[PBEsol] trigonal CoPdNi (space group No. 156): compression modulus = 218 GPa